Simulation summary

Q: What does r2SCAN with HSE06 band edges give for a carbon-on-oxygen substitution (C_O) in NaCl-type BaO (remark: further charges may be stable)?
A: The number of unpaired electrons in the +4 charge state is 0.00, the number of unpaired electrons in the 0 charge state is 2 and the number of unpaired electrons in the -1 charge state is 1.